Relaxed structures from a DFT study of a free-standing (101) film of 5 cation layers cut from tetragonal (P42/nmc) Hf0.5Zr0.5O2; indexed on a 3.6 × 3.6 × 5.2 Å cell, Hf and Zr in alternate planes, with 4 H2O taken up on each face per 45 Å² cell

They can include metastable forms, forms that only their symmetry keeps from distorting, and reference structures, such as a clean host or a free molecule. Many lattices were held, and may come from another functional. Learned potentials proposed many of the starting structures, and made any amorphous part.

A film (16 H, 10 Hf, 48 O and 10 Zr atoms), relaxed in r2SCAN+rVV10:
84
Lattice="7.1594 0 0 3.5797 6.2971 0 0 0 32.6" pbc="T T F"
H 3.829 5.683 6.977
O 7.074 0.276 7.137
H 0.683 0.837 7.41
H 2.535 1.086 8.007
H 5.635 1.069 8.032
H 2.861 3.247 8.309
O 1.86 1.653 8.396
H 4.368 2.986 8.416
O 3.708 3.726 8.456
O 5.04 1.383 8.73
H 10.606 6.251 8.848
H 3.941 0.116 9.036
O 6.822 5.984 9.583
O 10.717 6.269 9.826
O 8.924 3.634 10.231
O 5.486 3.547 10.395
Zr 1.843 1.319 10.469
Hf 3.644 4.323 10.742
Zr 5.513 1.413 10.781
Hf 7.225 4.444 10.926
O 3.58 2.075 11.17
O 7.313 2.099 11.424
O 5.366 5.836 11.649
O 8.77 5.847 11.641
O 3.5 4.265 12.754
O 7.134 4.308 12.941
O 5.401 1.702 13.113
O 1.857 1.61 13.314
Zr 8.966 5.629 13.714
Zr 5.425 5.693 13.696
Hf 7.23 2.417 13.778
Hf 3.627 2.48 13.831
O 3.646 0.207 14.339
O 7.162 0.172 14.309
O 5.257 3.817 14.65
O 8.974 3.788 14.656
O 7.131 2.319 15.812
O 3.563 2.308 15.858
O 8.963 5.941 16.146
O 5.413 5.954 16.131
Hf 7.19 0.447 16.731
Zr 8.989 3.639 16.709
Zr 5.39 3.659 16.69
Hf 3.612 0.46 16.771
O 3.605 4.513 17.239
O 7.193 4.474 17.34
O 1.765 1.761 17.622
O 5.336 1.783 17.609
O 3.557 0.305 18.831
O 7.083 0.264 18.773
O 9.047 3.938 19.105
O 5.351 4.005 19.094
Zr 5.434 1.598 19.631
Zr 1.853 1.675 19.673
Hf 7.209 4.684 19.701
Hf 3.62 4.79 19.774
O 7.191 2.521 19.96
O 3.669 2.484 20.328
O 8.916 6.011 20.622
O 5.236 6.152 20.647
O 6.905 4.433 21.731
O 3.557 4.607 21.9
O 5.567 1.944 22.013
O 1.779 2.306 21.998
Hf 3.716 2.652 22.544
Zr 5.446 5.8 22.63
Zr 9.089 6.093 22.642
O 3.571 0.555 22.832
Hf 7.262 2.751 22.943
O 7.321 0.556 23.141
O 5.4 3.878 23.716
O 8.45 4.446 23.819
H 9.126 4.132 24.442
O 3.29 2.721 24.602
H 5.107 3.965 24.631
O 5.267 0.812 24.873
H 4.553 1.49 24.924
H 2.446 2.342 24.881
O 7.538 2.245 25.011
O 5.489 6.233 25.04
H 6.1 1.28 25.124
H 1.334 0.728 25.18
H 2.8 0.165 25.333
H 7.547 2.987 25.623

A film (16 H, 10 Hf, 48 O and 10 Zr atoms), relaxed in r2SCAN+rVV10:
84
Lattice="7.1594 0 0 3.5797 6.2971 0 0 0 34.7" pbc="T T F"
H 6.537 0.357 7.019
O 6.845 0.346 7.928
H 6.077 0.701 8.497
H 3.677 5.196 8.592
H 1 1.491 8.809
H 5.029 4.555 9.047
H 4.474 1.959 9.11
O 4.071 4.406 9.06
O 4.996 1.222 9.453
O 1.523 1.923 9.5
H 3.667 0.084 9.709
H 8.798 3.425 9.928
O 6.549 5.929 10.235
O 8.899 4.198 10.569
O 7.036 0.116 10.984
O 5.511 3.537 10.963
Hf 3.709 4.402 11.348
Zr 1.782 1.135 11.361
Zr 5.548 1.485 11.48
O 3.484 2.214 11.658
Hf 7.154 4.513 11.698
O 7.421 2.422 12.127
O 5.381 5.61 12.435
O 8.376 6.05 12.448
O 3.192 4.259 13.316
O 5.415 1.907 13.725
O 1.921 1.554 13.836
O 7.106 4.359 13.809
Hf 7.318 2.4 14.387
Zr 8.967 5.598 14.379
Hf 3.621 2.561 14.495
Zr 5.519 5.744 14.505
O 7.161 0.221 14.885
O 3.701 0.329 15.102
O 8.992 3.714 15.343
O 4.997 3.947 15.358
O 7.052 2.348 16.425
O 3.554 2.356 16.585
O 8.986 5.891 16.784
O 5.402 6.035 16.795
Hf 3.661 0.482 17.403
Hf 7.155 0.512 17.405
Zr 5.315 3.621 17.373
Zr 8.982 3.664 17.402
O 7.129 4.464 17.976
O 3.574 4.564 18.006
O 5.382 1.745 18.247
O 1.745 1.795 18.307
O 7.097 0.379 19.445
O 3.785 0.258 19.453
O 5.269 3.811 19.71
O 8.942 3.958 19.837
Hf 7.017 4.701 20.254
Zr 5.332 1.561 20.362
Zr 1.668 1.672 20.351
Hf 3.569 4.817 20.403
O 7.083 2.576 20.947
O 5.366 6.035 21.015
O 3.506 2.281 21.056
O 9.309 6.111 21.445
O 7.128 4.776 22.287
O 4.077 4.365 22.355
O 1.543 1.713 22.679
O 5.446 1.963 22.974
Zr 5.318 5.901 23.147
Hf 3.399 2.61 23.264
Hf 7.168 2.997 23.252
Zr 8.9 5.966 23.469
O 3.481 0.573 23.8
O 9.02 3.936 23.835
O 3.616 6.269 24.203
O 6.046 4.416 24.528
H 5.353 3.941 25.041
H 7.333 1.182 25.114
O 7.265 2.182 25.297
O 3.973 2.877 25.278
H 4.447 2.105 25.613
H 7.419 5.611 25.67
O 8.352 5.86 25.79
H 7.951 2.533 25.911
H 2.834 3.233 26.204
H 8.758 5.066 26.212
O 2.001 3.455 26.765
H 2.233 3.286 27.681

A film (16 H, 10 Hf, 48 O and 10 Zr atoms), relaxed in r2SCAN+rVV10:
84
Lattice="7.1594 0 0 3.5797 6.2971 0 0 0 34.7" pbc="T T F"
H 0.521 0.631 6.999
O 7.45 0.526 7.925
H 1.127 0.792 8.474
H 3.492 5.257 8.545
H 6.296 1.554 8.752
O 3.106 4.457 8.981
H 2.73 1.947 9.056
H 9.318 4.662 9.067
O 2.221 1.195 9.387
O 5.615 1.901 9.371
H 5.675 2.891 9.567
H 3.597 0.088 9.671
O 7.869 5.924 10.194
O 5.505 4.109 10.572
O 0.17 0.103 10.915
O 8.891 3.519 10.926
Hf 3.61 4.357 11.26
Zr 5.447 1.081 11.444
Zr 1.689 1.47 11.436
O 3.743 2.151 11.558
Hf 7.193 4.474 11.609
O 6.982 2.363 12.089
O 8.989 5.595 12.425
O 6.009 6.044 12.424
O 4.039 4.205 13.265
O 1.82 1.921 13.674
O 5.279 1.541 13.775
O 7.257 4.326 13.751
Hf 7.074 2.374 14.348
Zr 5.403 5.56 14.323
Hf 3.588 2.552 14.48
Zr 8.827 5.718 14.466
O 7.202 0.187 14.795
O 3.483 0.312 15.088
O 5.416 3.686 15.332
O 9.384 3.949 15.339
O 7.489 2.27 16.356
O 3.652 2.359 16.568
O 8.941 6.027 16.729
O 5.35 5.901 16.839
Zr 8.983 3.613 17.334
Hf 3.546 0.479 17.381
Hf 7.136 0.506 17.397
Zr 5.274 3.696 17.404
O 7.174 4.415 17.954
O 3.52 4.589 18.009
O 5.583 1.836 18.211
O 1.966 1.774 18.342
O 3.969 0.212 19.383
O 7.196 0.418 19.438
O 5.279 3.859 19.691
O 8.987 3.948 19.916
Zr 5.386 1.585 20.297
Hf 7.053 4.72 20.257
Zr 1.699 1.731 20.391
Hf 3.599 4.869 20.41
O 7.09 2.616 20.965
O 5.463 6.073 20.997
O 3.587 2.225 21.075
O 9.413 6.186 21.46
O 4.161 4.377 22.33
O 7.21 4.822 22.286
O 1.594 1.756 22.668
O 5.518 1.991 23.089
Zr 5.383 5.936 23.14
Hf 3.469 2.643 23.277
Hf 7.232 3.046 23.272
Zr 8.964 6.025 23.479
O 3.523 0.61 23.812
O 9.095 3.98 23.834
O 3.694 6.288 24.205
O 6.11 4.46 24.533
H 5.41 3.99 25.042
H 7.425 1.219 25.128
O 7.366 2.217 25.309
O 4.024 2.929 25.295
H 4.516 2.167 25.626
H 7.49 5.681 25.686
O 8.428 5.917 25.794
H 8.05 2.565 25.927
H 2.904 3.293 26.221
H 8.828 5.12 26.218
O 2.07 3.522 26.783
H 2.303 3.364 27.701
